Simulation summary

| formula | space group | system | measured | functional | remark | result |
|---|---|---|---|---|---|---|
| Hf₇O₈N₄ | P1 | gap: HSE06, wavelength: 589, thickness: 500 | - | r2SCAN+rVV10 with independent particles and HSE06's gap, at 589 nm | - | refractive index at 589 nm, if that lies below the direct gap 2.36; birefringence at 589 nm, if that lies below the direct gap 0.035 |
| TiMgLu₂O₆ | P2₁/c | gap: HSE06, wavelength: 589, thickness: 500 | - | an independent-particle absorption spectrum (r2SCAN, shifted to HSE06's gap) | - | Abbe number 34.1 |
| InAu | Cmcm | - | InAu (phase not stated): formation enthalpy -10.8 kcal/mol (298.15 K) | r2SCAN | - | formation energy -0.27 eV per atom |
| PtBa₃S₅ | P6₃/mcm | - | - | r2SCAN+rVV10 | - | magnetic moment 0.00 μB per atom |
| FeKO₂ | C2/c | - | - | r2SCAN+U | - | density 2.98 g/cm³ |
| FePtO₄H | P2₁ | - | - | r2SCAN+U | - | theoretical band gap 1.16 eV |
| RhPtCa₂O₆ | P2₁/m | - | - | r2SCAN | - | formation energy -1.85 eV per atom |
| TcMnO₄ | P2/c | - | - | r2SCAN | - | density 6.05 g/cm³; energy above competing phases 5 meV/atom; cohesive energy 5.31 eV/atom |
| NiBr₂Cl₂ | P-3m1 | - | - | r2SCAN+rVV10 | the magnetic order is undecided | largest atomic moment 1.59 μB; magnetisation 0.19 T; lead of parallel spins over the best other order 1 meV per magnetic atom |
| TlAsO₄ | I4₁/a | - | - | r2SCANh | - | theoretical band gap 1.63 eV |
| Fe₃Na₅O₈ | P4₃2₁2 | - | - | r2SCAN+U | - | largest atomic moment 3.94 μB; magnetisation 0.00 T; lead of parallel spins over the best other order -19 meV per magnetic atom |
| KNbS3 | Cmcm | - | - | r2SCAN+rVV10 | - | density 2.90 g/cm³; energy above competing phases 39 meV/atom; cohesive energy 4.64 eV/atom |
| Cu2ThSe3 | C2/m | - | - | r2SCAN+rVV10 | - | magnetic moment 0.00 μB per atom |
| AgLuCaTe₃ | R3m | - | - | DD-r2SCANH with spin-orbit coupling | - | theoretical band gap 1.58 eV |
| Mn₃BaO₄ | I-42m | - | - | r2SCAN+U | - | density 5.10 g/cm³; energy above competing phases 96 meV/atom |
| MoTaN₂ | P6₃/mmc | - | - | r2SCAN | - | shear modulus 260 GPa; Young's modulus 628 GPa |